First-principles data

formula & case & method & remark & result \\
\hline
Si(001)-(2×1) surface terminated with hydrogen except at the reaction site & band of the antisymmetric B-H stretch of BH2 bonded to two Si (one mode per cell) at the reacting site after the step BH3(g) → BH2* + H* (at neighbouring atoms of two dimers in one row (bare Si and bare Si)), in-plane cell area of 2.4 nm² & r2SCAN+rVV10 & the product may have lower forms & average length of the stretching bonds 1.193 Å; longitudinal Cartesian force constant between the bonded atoms 22.1 eV/Å² \\
hydroxylated α-cristobalite SiO₂(101) (single silanols, 4.9 OH/nm²) & band of the Zr-O stretch of O bonded to Hf and Zr (mixed with the Hf-O stretch of O bonded to Hf and Zr; one mode per cell) at the reacting site after the step Hf-O-H* + ZrCl4 → Hf-O-ZrCl3* + HCl (earlier: HfCl4 binds at O-H and loses Cl as HCl, then H2O replaces the grafted group's Cl with OH, releasing HCl (three times)), in-plane cell area of 1.6 nm² & DFT (PBEsol) & the product may have lower forms & average length of the stretching bonds 1.944 Å \\
amorphous Si₃N₄ at surface coverages of 4.3 nm⁻² for NH₂ and 4.3 nm⁻² for NH & band of the antisymmetric N-H stretch of hydrogen-bonded NH2 bonded to Si (one mode per cell) at the reacting site before the step N-H* + SiMe3(NMe2) → N-SiMe3* + HNMe2, in-plane cell area of 1.2 nm² & rev-vdW-DF2 & one small patch, and a learned potential made the glass & average length of the stretching bonds 1.017 Å \\
hydroxylated α-Al2O3(0001), with 15.3 bridging OH per nm² & band of the O-H stretch of hydrogen-bonded OH bonded to two Al (one mode per cell) at the reacting site before the step Ru(chd)(CO)3 → Ru(chd)(CO)2* + CO (chd = 1,3-cyclohexadiene), 1.4 nm² cell & rev-vdW-DF2 & - & average length of the stretching bonds 0.986 Å \\
AlN(10-10) with 1 ML NH₂ atop surface Al and 1 ML H atop surface N (one per site) & band of the antisymmetric Al-N stretch of NH bonded to three Al (one mode per cell) at the reacting site after the step N-H* + HfCl4 → N-HfCl3* + HCl, in-plane cell area of 0.9 nm² & rev-vdW-DF2 & the product may have lower forms & average length of the stretching bonds 1.885 Å \\
pristine Mo(110) & band of the C-H stretch of CH3 bonded to two Mo and Pt (the 3rd highest in wavenumber of 3 such; one mode per cell) at the reacting site after the step Pt(MeCp)Me3 → Pt(MeCp)Me2* + Me*, in-plane cell area of 1.1 nm² & DFT (PBEsol) & other bonds also changed, which the equation doesn't show; the product may have lower forms & average length of the stretching bonds 1.202 Å \\
amorphous InGaZnO4 with 6.9 OH per nm² & band of the antisymmetric C-H stretch of CH3 bonded to Si (4 modes per cell) at the reacting site before the step O-H* + O-SiMe2(NMe2)* → (O)2SiMe2* + HNMe2 (earlier: SiMe2(NMe2)2 binds at O-H and loses NMe2 as HNMe2), 1.2 nm² cell & r2SCAN+rVV10 & one small patch, and a learned potential made the glass & average length of the stretching bonds 1.095 Å; longitudinal Cartesian force constant between the bonded atoms 30.0 eV/Å² \\
pristine m-HfO₂(-111) surface & band of the symmetric C-H stretch of CH3 bonded to Si (the higher in wavenumber of 2 such; one mode per cell) at the reacting site after the step SiMe2(NMe2)2 → SiMe2(NMe2)* + NMe2*, in-plane cell area of 1.3 nm² & r2SCAN+rVV10 & the product may have lower forms & average length of the stretching bonds 1.094 Å; longitudinal Cartesian force constant between the bonded atoms 30.1 eV/Å² \\
Ge(100)-(2×1)-H phase with all dimers doubly occupied as H–Ge–Ge–H & band of the N-C stretch of CH3 bonded to N (mixed with the C-C stretch of CH3 bonded to C; rock of CH3 bonded to C; one mode per cell) at the reacting site after the step Ge-H* + Hf(NEtMe)4 → Ge-NEtMe* + HfH(NEtMe)3, in-plane cell area of 1.3 nm² & r2SCAN+rVV10 & the product may have lower forms & average length of the stretching bonds 1.456 Å; longitudinal Cartesian force constant between the bonded atoms 19.8 eV/Å²; fraction of the band's vibrational character from the assigned motion 36 % \\
bare Ir(111) & band of the symmetric Si-C stretch of CH3 bonded to Si (one mode per cell) at the reacting site before the step Cl* + SiMe3* → SiMe3Cl (earlier: SiMe3Cl dissociates at its bond to Cl), 1.0 nm² cell & rev-vdW-DF2 & - & average length of the stretching bonds 1.891 Å \\
bare Al(111) & band of the antisymmetric N-C stretch of CH3 bonded to N (mixed with the rock of CH3 bonded to N; the higher in wavenumber of 2 such; one mode per cell) at the reacting site after the step SiMe3* → SiMe2* + Me* (earlier: SiMe3(NMe2) dissociates at its bond to NMe2), 1.1 nm² cell & DFT (PBEsol) & the product may have lower forms & average length of the stretching bonds 1.470 Å \\
pristine Rh(111) & band of the C-C stretch of CH bonded to two C and Ru (the lower in wavenumber of 2 such; one mode per cell) at the reacting site after the step RuCp2 → Ru(C5H5)* + C5H5*, in-plane cell area of 1.0 nm² & DFT (PBEsol) & the product may have lower forms & average length of the stretching bonds 1.430 Å \\